scandium oxysulfide in P6₃/mmc, hexagonal / DFT (r2SCAN) / total magnetic moment per atom 0.00 Bohr magnetons per atom
ScAg2Al in Fm-3m / DFT (r2SCAN) / total magnetic moment per atom 0.00 Bohr magnetons per atom